Simulation summary

When a Ga$_2$AsP(112) (P$\bar{4}$m2) [zincblende (110)]/Bi$_2$MoO$_6$(100) (Pca2$_1$) stack is calculated with r2SCAN+rVV10, the separation work is 0.951 J m-2, the shortest nearest-neighbour distance across the interface is 1.93 angstrom and the dipole-induced potential shift at the interface is 0.176 eV. When a copper germanium sulfide (010) (Cc)/barium zirconate (110) (Pm$\bar{3}$m) stack, coincidence cell 2 is calculated with r2SCAN+rVV10, the separation work is 1.04 J m-2, the shortest nearest-neighbour distance across the interface is 1.75 angstrom and the dipole-induced potential shift at the interface is 0.550 eV. When a Pd$_3$Sn(100) (Pm$\bar{3}$m)/gold(110) (Fm$\bar{3}$m) stack, coincidence cell 4 is calculated with r2SCAN+rVV10, the separation work is 3.07 J m-2, the shortest nearest-neighbour distance across the interface is 2.70 angstrom and the contact potential difference Φ(Pd$_3$Sn) − Φ(Au) is -0.0682 eV. We ran r2SCAN+rVV10 on a titanium aluminide (001) (P4/mmm)/copper(100) (Fm$\bar{3}$m) stack, coincidence cell 2 and found that its separation work is 3.93 J m-2, its shortest nearest-neighbour distance across the interface is 2.49 angstrom and its contact potential difference Φ(TiAl) − Φ(Cu) is 0.0769 eV. When a silver(100) (Fm$\bar{3}$m)/zinc monoantimonide (010) (Pbca) stack is calculated with r2SCAN+rVV10 (remark: this method failed a lab check: work of separation), the separation work is 1.27 J m-2. We ran r2SCAN+rVV10 on a silver bromide (100) (Fm$\bar{3}$m)/neodymium oxybromide (001) (P4/nmm) stack and found that its separation work is 0.462 J m-2, its shortest nearest-neighbour distance across the interface is 2.91 angstrom and its dipole-induced potential shift at the interface is 0.370 eV. When a Ga$_2$AsP(100) (P$\bar{4}$m2) [zincblende (110)]/zinc metavanadate (001) (C2/m) stack is calculated with r2SCAN+rVV10, the separation work is 0.692 J m-2, the shortest nearest-neighbour distance across the interface is 1.93 angstrom and the dipole-induced potential shift at the interface is -0.0110 eV. We ran r2SCAN+rVV10 on P21/m Bi2In4S9(001) on Pm-3m LaAlO3(110), fit 2 and found that its separation work is 1.10 J m-2, its shortest nearest-neighbour distance across the interface is 2.18 angstrom and its dipole-induced potential shift at the interface is 0.854 eV. When an antimony trisulfide (100) (Pnma)/barium titanate (010) (Amm2) stack is calculated with r2SCAN+rVV10, the separation work is 0.610 J m-2, the shortest nearest-neighbour distance across the interface is 2.38 angstrom and the dipole-induced potential shift at the interface is 0.483 eV. We ran r2SCAN+rVV10 on a calcium(111) (Fm$\bar{3}$m)/magnesium cyanamide (01$\bar{1}$2) (R$\bar{3}$m) stack (remark: this method failed a lab check: work of separation) and found that its separation work is 0.537 J m-2. When a Ni$_3$Sn$_4$(100) (C2/m)/magnesium silicon arsenide (110) (I$\bar{4}$2d) stack is calculated with r2SCAN+rVV10 (remark: this method failed a lab check: work of separation), the separation work is 1.84 J m-2. When a titanium disilicide (010) (Cmcm)/titanium(0001) (P6$_3$/mmc) stack is calculated with r2SCAN+rVV10, the separation work is 5.07 J m-2, the shortest nearest-neighbour distance across the interface is 2.61 angstrom and the contact potential difference Φ(TiSi$_2$) − Φ(Ti) is 0.598 eV. When a rubidium iodide (100) (Fm$\bar{3}$m)/aluminum tantalate (010) (Pbcn) stack is calculated with r2SCAN+rVV10, the separation work is 0.324 J m-2, the shortest nearest-neighbour distance across the interface is 2.91 angstrom and the dipole-induced potential shift at the interface is -0.526 eV. We ran r2SCAN+rVV10 on a rhodium(111) (Fm$\bar{3}$m)/tungsten mononitride (0001) (P$\bar{6}$m2) stack, coincidence cell 4 and found that its separation work is 6.47 J m-2, its shortest nearest-neighbour distance across the interface is 2.35 angstrom and its contact potential difference Φ(Rh) − Φ(WN) is -0.115 eV. When Pna21 ZnSiN2(010) on Fm-3m HfO2(110) is calculated with r2SCAN+rVV10, the separation work is 2.17 J m-2, the shortest nearest-neighbour distance across the interface is 1.61 angstrom and the dipole-induced potential shift at the interface is 2.41 eV. When SrO-terminated cubic perovskite-structured strontium titanate (001) covered by cobalt(0001) is calculated with r2SCAN+rVV10 (remark: this method failed a lab check: a work of adhesion's change between two substrates), the ideal work of separation (W$_{sep}$) is 0.980 J m-2, the adhesion work (no more than twice the surface energy of the metal) is 0.975 J m-2 and the equilibrium contact angle is 128 °.